DFT results

compound & system & method & remark & result \\
\hline
Si dangling bond back-bonded to two Si and one O near the Al2O3/Si(001) interface & 0.6 Å into the Si from interface 1, the upper (001) face of Si against Al2O3, total charge -1, reaction: Si-H + H in a bond of the channel → bare Si + H2 & HISS & one path at one site in one model; the bonds that change differ from those named; the same calculation in HSE06 missed its lab check & activation barrier in the forward direction 1.45 eV; reverse activation energy 1.22 eV; reaction energy, ΔE 0.23 eV \\
an O vacancy near the interface of Al2O3 on cation-terminated In0.5Ga0.5As(001) & 1.0 Å into the amorphous Al2O3 from interface 1, the upper cation-terminated (001) face of In0.5Ga0.5As against Al2O3, total charge +2, reaction: H in the O vacancy + H on a nearby anion → the vacancy + H2 & r²SCAN & one path at one site in one model; not checked against measurements & activation barrier in the forward direction 0.60 eV; reverse activation energy 0.32 eV; reaction energy, ΔE 0.28 eV \\
near-interface O vacancy in HfO2/Ge(001) & 2.4 Å into the amorphous HfO2 from interface 1, the upper (001) face of Ge against HfO2, total charge +1, reaction: H in the O vacancy → the vacancy + H on a nearby anion & HSE06 & one path at one site in one model; more than one step, with one saddle converged; not checked against measurements & activation barrier in the forward direction 2.31 eV \\
undercoordinated Si atom with two Si neighbours and one O neighbour near the interface of a La-doped HfO2/SiO2 stack on Si(001) & 0.5 Å into the Si from interface 1, the upper (001) face of Si against SiO2, total charge 0, reaction: Si-H → bare Si + H in a nearby bond & HSE06 & one path at one site in one model; this method missed its lab check & activation barrier in the forward direction 2.93 eV; reverse activation energy 0.62 eV; reaction energy, ΔE 2.31 eV \\
Si-backed O dangling bond (one Si neighbour) near the SiO2/Si(110) interface & 5.7 Å into the amorphous SiO2 from interface 1, total charge 0, reaction: O-H → bare O + H on a nearby anion & HSE06 & one path at one site in one model; not checked against measurements & activation barrier in the forward direction 2.57 eV; reverse activation energy 0.11 eV; reaction energy, ΔE 2.46 eV \\
regular bond between Ga and O near the interface of amorphous SiO2 on β-phase Ga2O3(-201) & 0.0 Å into the β-Ga2O3 from interface 1, total charge 0, reaction: Ga-O + HF → Ga-F + H-O & HSE06 & one path at one site in one model; a route with other bond changes is lower; may include a change elsewhere in the stack; not checked against measurements & activation barrier in the forward direction 1.25 eV; reverse activation energy 1.08 eV \\
an O vacancy near the interface of SiO2 on the polar faces of GaN & 1.1 Å into the amorphous SiO2 from interface 2, the N face, (000-1), of GaN against SiO2, total charge 0, reaction: Si-Si + a free H atom → Si• + H-Si, or a bridge of H & r2SCAN+rVV10 & one path at one site in one model; not checked against measurements & activation barrier in the forward direction 0.47 eV; reverse activation energy 1.65 eV; reaction energy, ΔE -1.18 eV \\
an O vacancy near the interface of GeO2 on Ge(001) & 0.6 Å into the amorphous GeO2 from interface 1, total charge 0, reaction: among the atoms of Ge-Ge + NH3, a step that breaks N-H and forms Ge-H & r²SCAN & one path at one site in one model; a more direct path may be much lower; an end point may not be fully relaxed; the path dips below its start; not checked against measurements & activation barrier in the forward direction 0.37 eV \\
an N vacancy near the interface of amorphous Al2O3 on amorphous Si3N4 & 0.3 Å into the amorphous Si3N4 from interface 1, total charge +1, reaction: among the atoms of the N vacancy + H2, a step that breaks Si-Si, Al-O, Al-O and H-H and forms Si-H, Si-H, Al-O and Al-H & HISS & one path at one site in one model; a more direct path may be much lower; not checked against measurements & activation barrier in the forward direction 0.74 eV; reverse activation energy 1.41 eV \\
normal Si-O bond near the interface of (001) monoclinic HfO2 on amorphous SiO2 & 0.6 Å into the amorphous SiO2 from interface 1, total charge 0, reaction: Si-O + HCl → Si-Cl + H-O & r2SCAN+rVV10 & one path at one site in one model; the bonds that change differ from those named; an end point may not be fully relaxed; not checked against measurements & activation barrier in the forward direction 2.02 eV; reverse activation energy 0.69 eV; reaction energy, ΔE 1.33 eV \\
a Ge dangling bond (backed by two Si and one Ge) near the interface of SiO2 on relaxed Si0.5Ge0.5(001) & 1.4 Å into the Si0.5Ge0.5 from interface 1, total charge 0, reaction: Ge-Cl + H2O → Ge-OH + HCl & HSE06 & one path at one site in one model; more than one step, with one saddle converged; not checked against measurements & activation barrier in the forward direction 0.85 eV \\
near-interface V_O, SiO2 on the polar faces of Al0.25Ga0.75N & 1.1 Å into the amorphous SiO2 from interface 2, the N face, (000-1), of Al0.25Ga0.75N against SiO2, total charge 0, reaction: Si-Si + a free H atom → Si• + H-Si, or a bridge of H & LC-ωPBE & one path at one site in one model; not checked against measurements & activation barrier in the forward direction 0.95 eV; reverse activation energy 1.99 eV; reaction energy, ΔE -1.03 eV \\
silicon dangling bond back-bonded to three carbon atoms near the interface of SiO2 on the polar basal faces of 4H-SiC (model #3) & 0.6 Å into the 4H-SiC from interface 1, the Si face, (0001), of 4H-SiC against SiO2, total charge 0, reaction: Si• + HCl → Si-Cl + H & RPBE & one path at one site in one model; the released atom ends up bonded, not free; not checked against measurements & activation barrier in the forward direction 0.56 eV; reverse activation energy 2.58 eV; reaction energy, ΔE -2.02 eV \\
a Ge dangling bond (backed by three Si) near the interface of SiO2 on relaxed Si0.75Ge0.25(001) & 0.5 Å into the Si0.75Ge0.25 from interface 2, total charge 0, reaction: Ge• + HF → Ge-F + H & HISS & one path at one site in one model; not checked against measurements & activation barrier in the forward direction 2.22 eV; reverse activation energy 0.66 eV; reaction energy, ΔE 1.57 eV \\
an O vacancy near the interface of amorphous Hf0.5Zr0.5O2 on amorphous SiO2 & 1.3 Å into the amorphous Hf0.5Zr0.5O2 from interface 2, total charge +1, reaction: H in the O vacancy → the vacancy + H on a nearby anion & HISS & one path at one site in one model; not checked against measurements & activation barrier in the forward direction 2.84 eV; reverse activation energy 0.43 eV; reaction energy, ΔE 2.41 eV \\
regular oxygen atom near the interface of amorphous Al2O3 on SnO(001) & 2.7 Å into the amorphous Al2O3 from interface 1, total charge +1, reaction: O-H → H on another O, sought towards the channel's middle & r2SCAN+rVV10 & one path at one site in one model; not checked against measurements & activation barrier in the forward direction 0.73 eV; reverse activation energy 2.12 eV; reaction energy, ΔE -1.39 eV \\
O vacancy near the HfO2/Ga-terminated GaAs(001) interface & 0.1 Å into the GaAs from interface 1, the upper cation-terminated (001) face of GaAs against HfO2, total charge 0, reaction: the O vacancy + H2 → 2 H on its cations & HSE06 & one path at one site in one model; not checked against measurements & activation barrier in the forward direction 1.51 eV \\
normal Al-O bond close to the 4H-SiC(0001)/Al2O3 interface & 1.3 Å into the amorphous Al2O3 from interface 1, the Si face, (0001), of 4H-SiC against Al2O3, total charge 0, reaction: Al-O + H2O → Al-OH + H-O & r2SCAN+rVV10 & one path at one site in one model; an end point may not be fully relaxed; not checked against measurements & activation barrier in the forward direction 1.22 eV; reverse activation energy 0.22 eV; reaction energy, ΔE 1.00 eV \\
Si dangling bond (backed by one Ge, one O and one Si) near the interface of HfO2/SiO2 on Si0.5Ge0.5(001) strained to Si & 0.7 Å into the Si0.5Ge0.5 from interface 1, the upper (001) face of Si0.5Ge0.5 against SiO2, total charge 0, reaction: Si-H → H in one of that atom's back bonds & r²SCAN & one path at one site in one model; the same calculation in HSE06 missed its lab check & activation barrier in the forward direction 2.11 eV \\
an O dangling bond (backed by three Hf) near the interface of amorphous HfO2 on monolayer MoS2 & 1.4 Å into the amorphous HfO2 from interface 2, total charge 0, reaction: O-H + H′2 → O-H′ + HH′ & HSE06+D3(BJ) & one path at one site in one model; more than one step, with one saddle converged; not checked against measurements & activation barrier in the forward direction 1.00 eV; reverse activation energy 1.00 eV \\
In dangling bond (back-bonded to two P and one O) near the HfO2/In-terminated InP(001) interface & 0.9 Å into the InP from interface 2, the lower cation-terminated (001) face of InP against HfO2, total charge +1, reaction: In-H → bare In + H in a nearby bond & HISS & one path at one site in one model; an end point may not be fully relaxed; more than one step, with one saddle converged; the path dips below its start; not checked against measurements & activation barrier in the forward direction 0.17 eV \\
Ga dangling bond with two As and one O back-bond near the Al2O3/Ga-terminated GaAs(001) interface & 0.8 Å into the GaAs from interface 1, the upper cation-terminated (001) face of GaAs against Al2O3, total charge 0, reaction: among the atoms of Ga• + HF, a step that breaks As-Ga, Al-O and F-H and forms Al-F & LC-ωPBE & one path at one site in one model; a more direct path may be much lower; an end point may not be fully relaxed; not checked against measurements & activation barrier in the forward direction 0.11 eV; reverse activation energy 1.30 eV \\
N dangling bond (back-bonded to two Ga and one Al) near the Al2O3/Al0.25Ga0.75N(0001) interface & 1.1 Å into the Al0.25Ga0.75N from interface 2, the N face, (000-1), of Al0.25Ga0.75N against Al2O3, total charge 0, reaction: N-H → bare N + H on a nearby anion & r²SCAN & one path at one site in one model; not checked against measurements & activation barrier in the forward direction 2.15 eV \\
an O vacancy near the interface of amorphous Al2O3 on amorphous SiO2 & 0.9 Å into the amorphous SiO2 from interface 1, total charge 0, reaction: Si-Si + H2O → Si-OH + H-Si & r²SCAN & one path at one site in one model; an end point may not be fully relaxed; more than one step, with one saddle converged; not checked against measurements & activation barrier in the forward direction 1.94 eV \\